Calculated properties

At the MACE-MPA-0 (machine-learned potential) level, Hf2ZrSnO8 (R3m, No. 160) shows a compression modulus of 239 GPa.